With optB86b-vdW on r2SCAN geometries, we obtain for Nb-site Pd (Pd$_{Nb}$) in N3 Nb4 in I4/mmm, #139 (lowest of the nonequivalent sites, elemental-reference or zero-vacancy-energy bounds for the rich limits, equilibrium with other compounds disregarded) (remark: not checked against measurements) a solution energy (Nb-rich, Pd from bulk Pd) of 2.64 eV and a solution energy (N-rich, Pd from bulk Pd) of 0.63 eV.

With optB86b-vdW on r2SCAN geometries, we obtain for Al-site Sn (Sn$_{Al}$) in Al3 Nb1 in I4/mmm, #139 (most stable of the symmetry-inequivalent sites) (remark: not checked against measurements) a solution energy (against bulk Sn and bulk Al) of 0.85 eV.

Calculations on Mo interstitial in a-MgSiO$_{3}$ (q = +1, E$_{F}$ = E$_{g}$/2 above the VBM, average of the lowest-energy sites of all cells) with DD-PBE0 on r2SCAN geometries (remark: not checked against measurements; a learned potential made the glass; the glass settled further in some cells) yield a solution energy (against a free Mo atom) of -2.80 eV.

Calculations on a substitutional Be atom (Be$_{Al}$) in Al in Fm-3m, #225 with optB86b-vdW on r2SCAN geometries (remark: not checked against measurements) yield a solution energy (against bulk Be) of 0.64 eV.

With r2SCAN meta-GGA, we obtain for one B atom captured by the Mo monovacancy in C1 Mo2 in Pbcn, #60 (B with 1 C and 4 Mo neighbors, incl. vacancy formation, μ_B from α-rhombohedral B, μ_Mo from pure Mo) (remark: not checked against measurements) a solution energy (without zero-point energy) of 2.35 eV.

Calculations on Sc-site La (La$_{Sc}$) in Al1 Sc1 in Pm-3m, #221 with RPBE on r2SCAN geometries (remark: not checked against measurements; may not be converged with the cell's size) yield a solution energy (against bulk La and bulk Sc) of 0.77 eV.

Calculations on Ti-site Ga (Ga$_{Ti}$) in Si2 Ti1 in Cmcm, #63 with PBEsol on r2SCAN geometries (remark: not checked against measurements) yield a solution energy (against bulk Ga and bulk Ti) of 4.56 eV.

With rev-vdW-DF2 on r2SCAN+rVV10 geometries, we obtain for one H2O molecule in amorphous SnO$_{2}$ network (lowest-energy site in one cell, centered 1.99 Å from the nearest atom of the pristine glass, shortest contact H–O 1.45 Å) (remark: not checked against measurements; a learned potential made the glass; for the intact gas, which may also react with the glass) a solution energy (from the free gas, negative if bound) of 0.19 eV.

Calculations on an extra Pt atom in hydrogenated amorphous silicon nitride (SiN:H) with 20% H (charge +1, Fermi level at mid-gap, mean over cells' lowest sites) with HSE06 on r2SCAN geometries (remark: not checked against measurements; the glass is a bond-switching model; the glass settled further in some cells; an electronic state is unsure) yield a solution energy (against a free Pt atom) of -2.87 eV.

Calculations on one F atom captured by the W monovacancy in C1 W1 in P-6m2, #187 (F uptake from HF with H$_{2}$ evolution, at a site bordered by 2 W and 6 C, counting the cost of creating the vacancy by moving one W to its elemental phase) with r2SCAN meta-GGA (remark: not checked against measurements) yield a solution energy (without zero-point energy) of 8.13 eV and a solution energy (with zero-point energy) of 8.10 eV.

With RPBE on r2SCAN geometries, we obtain for O-site Os (Os$_{O}$) in Ir1 O2 in P4$_{2}$/mnm, #136 (remark: not checked against measurements) a solution energy (against bulk Os and O2) of 6.48 eV.

With r2SCAN+rVV10 on r2SCAN geometries, we obtain for Co interstitial in a-Al$_{2}$SiO$_{5}$ (charge state 0, ground-state site in each structural model, averaged over models) (remark: not checked against measurements; a learned potential made the glass) a solution energy (against bulk Co) of 2.62 eV and a solution energy (against a free Co atom) of -2.28 eV.